HSE06-D3(BJ)//r²SCAN+rVV10 run on Si(110)-H surface, reaction H* + H* → H2(g) (recombinative desorption) at two top atoms that face each other across a trough (Si-H and Si-H), A = 1.25 nm² per surface cell (remark: r2SCAN+rVV10 missed its lab check on barriers) finished: Ea = 2.35 eV, barrier for the back reaction of the adsorbed products = 0.08 eV
rev-vdW-DF2//r²SCAN+rVV10 run on Ge(100)(2×1) with two H atoms per dimer (one on each Ge), etch step (*Ge)GeCl3 → *GeCl + GeCl2(g) (GeCl2 leaving; once the site has reacted with 2 HCl), simulation cell of 1.28 nm² (remark: r2SCAN+rVV10 missed its lab check on barriers) finished: Ea = 0.56 eV, overall energy barrier (largest increase from any state to a subsequent one, including desorption) = 0.91 eV
rev-vdW-DF2//r²SCAN+rVV10 run on α-cristobalite SiO₂(101) with a single-silanol density of 4.9 nm⁻², reaction Zn-O-H* + SiH(NMe2)3 → Zn-O-SiH(NMe2)2* + HNMe2 (next cycle's ligand exchange; following O-H* + ZnMe2 → O-ZnMe* + CH4 and then O-ZnMe* + H2O → O-Zn(OH)* + CH4; the grafted Zn is bonded to one O and one OH of the surface), in-plane supercell area of 1.63 nm² (remark: r2SCAN+rVV10 missed its lab check on barriers; a higher saddle may lie on the way; other bonds change too; the barrier may be largely the molecule's release from another site; the reference surface relaxed to a lower form) finished: activation energy from the adsorbed state = 0.36 eV, overall energy barrier including desorption (largest rise from any state to a subsequent one) = 0.36 eV